Simulation summary

Formula, Symmetry, System, Functional, Calculated energy gap [eV], lab value
NbAu5, Cmmm, -, DFT-LDA, 0.00, -
triclinic C₂₂H₁₂O₂, "P1, no. 1", -, HSE06+D3(BJ), 2.03, -
trigonal UBi₂O₆, "P3̄m1, no. 164", biaxially strained by +0.5% in the (0001) plane, HSE06 hybrid DFT, 2.69, -
cubic HfZrIr₆B, "F4̄3m, no. 216", -, HSE06 hybrid DFT, 0.00, -
tetragonal La₅AuS₈, "I4̄, no. 82", -, optB88-vdW, 1.07, -
rhombohedral RbUF₆, "R3̄, no. 148", -, HSE06 hybrid DFT, 4.34, -
orthorhombic BaPbSn₂O₆, "Amm2, no. 38", "(001) plane strained biaxially by +1%, remaining dimensions unchanged", HSE06@PBE, 2.11, -
cubic K₂SrPbI₆, "Fm3̄m, no. 225", lattice fixed to that of K₂CaPbI₆, HSE06 hybrid DFT, 3.91, -
orthorhombic SnGe₆Se₃S₂Te₂, "Imm2, no. 44", at 4 GPa, DFT-LDA, 0.00, -
monoclinic BaSrCa₄O₆, "C2/m, no. 12", -, evGW0@PBEsol, 4.93, -
orthorhombic PdNiCuSb, "Pmmm, no. 47", -, N12, 0.00, -
TaW3S5Te3, P3m1, "-2.25% biaxial strain in the (0001) plane, other dimensions held", HSE06+D3(BJ), 0.00, -
orthorhombic Rh₂Pt₇, "Fmmm, no. 69", -, SCAN+rVV10, 0.00, -
cubic YWF₆, "Fm3̄m, no. 225", -, r2SCAN meta-GGA, 0.00, -
hexagonal La₂Cu₂PbSn, "P6̄m2, no. 187", biaxially strained by -1.6% in the (0001) plane, DFT (PBEsol), 0.00, -
orthorhombic WSnO₄, -, [001]–[100] shear strain: +1.5%, HSEsol, 2.14, "unstrained WSnO4 (α (orthorhombic), Pnna): band gap 1.7 eV (indirect, approximate)"
tetragonal Pt₄Pd₄Ga, "I4/mmm, no. 139", lattice fixed to that of Pt₄Ni₄Ga, PBEsol+DMFT, 0.00, -
monoclinic C₆NH₆Br₃, "P2₁/m, no. 11", biaxially strained by -3% in the (001) plane, DFT-LDA, 3.35, -
rhombohedral Zn₇S₅SeTe, "R3m, no. 160", -, HSE06 hybrid DFT, 1.21, -
monoclinic Lu₃ScGe₄, "Cm, no. 8", biaxially strained by +1% in the (010) plane, HSE12, 0.00, -
trigonal Zn₃PrBi₂, "P3̄m1, no. 164", -, r2SCAN meta-GGA, 0.00, -
cubic Ta₃VMn₄Co₈, "Pm3̄m, no. 221", biaxially strained by +1.5% in the (111) plane, PBEsol+DMFT, 0.00, -
cubic Ca₂ScNbO₆, "Fm3̄m, no. 225", lattice fixed to that of Sr₂ScNbO₆, HSE06 hybrid DFT, 4.28, -
monoclinic TiSn₂S₅Se, "Cm, no. 8", -, M05-2X, 3.48, -